Simulation summary

Na2HgOCl2 (Cmcm)
functional: r2SCAN+rVV10
hole effective mass along the c axis: 2.2 m₀
effective mass of holes in the b direction: 34 m₀
a-axis hole effective mass: 35 m₀